Computed values

formula, method, remark, "radius of the largest interstitial hole, to the nearest nucleus [Å]"
the Σ51 (117)[1-10] symmetric tilt grain boundary in rock-salt HfN, r2SCAN, may depend on the cell's size, 2.31
twin boundary on (301) in MnP-type NiSi, r2SCAN, -, 2.23
asymmetric 27.8° grain boundary (2 -8 7)/(-10 4 1) (Σ13) in bcc Mo, r2SCAN, -, 2.12
Σ31 (651)[-111] symmetric tilt grain boundary in CsCl-type NiAl, r2SCAN, a lower structure may exist; may depend on the cell's size, 1.87
the Σ77 (645)[11-2] symmetric tilt grain boundary in CsCl-type RhAl, r2SCAN, -, 2.22
Σ7 (321)[-111] symmetric tilt grain boundary in rock-salt TiC, r2SCAN, -, 2.09
asymmetric Σ11 CSL [1-10] tilt boundary joining the (77-1) and (-5-57) planes of two fcc copper grains, r2SCAN, a lower structure may exist; may depend on the cell's size, 2.05
the Σ43 (761)[-111] symmetric tilt grain boundary in fcc Al, r2SCAN, -, 2.15
C11b MoSi2 (114)[1-10] symmetric tilt grain boundary, r2SCAN, -, 2.00
asymmetric 35.4° grain boundary (1 -4 1)/(-11 -4 5) (Σ27) in fcc Ir, r2SCAN, -, 2.18
[1-210] symmetric tilt grain boundary with (10-15) boundary plane in hcp Os, r2SCAN, -, 2.14
Σ35 (513)[11-2] symmetric tilt grain boundary in fluorite NiSi2, r2SCAN, a lower structure may exist, 2.33
Σ17 (410)/[001] symmetric tilt GB in B1-TaC, r2SCAN, -, 2.94
Σ29 (423)[11-2] symmetric tilt grain boundary in diamond-cubic Ge, r2SCAN, a lower structure may exist; may depend on the cell's size, 2.94
the Σ3 (110) twist grain boundary in L12 Al3Sc, r2SCAN, -, 2.19
the asymmetric 27.8° grain boundary (2 -8 7)/(-10 4 1) (Σ13) in CsCl-type RuAl, r2SCAN, a lower structure may exist, 2.17
(-101) twin plane in monoclinic HfO2, r2SCAN, -, 2.21
WC-type WC (40-41) twin boundary, r2SCAN, a lower structure may exist, 2.04
the (32-53) twin boundary in hcp Zr, r2SCAN, r2SCAN puts another bulk phase lower; a lower structure may exist; may depend on the cell's size, 2.27
Σ57(558)[1-10] STGB in bcc Ta, r2SCAN, may depend on the cell's size, 2.07
CsCl-type IrAl with a Σ33 (441)[1-10] symmetric tilt grain boundary, r2SCAN, -, 2.25
the Σ51 (117)[1-10] symmetric tilt grain boundary in bcc W, r2SCAN, -, 2.27
Σ29 (423)[11-2] symmetric tilt grain boundary in rock-salt TiN, r2SCAN, -, 2.01
"the asymmetric 8.2° tilt grain boundary about [0001], (1 -2 1 0)/(3 -8 5 0) in hcp Ru", r2SCAN, a lower structure may exist, 2.26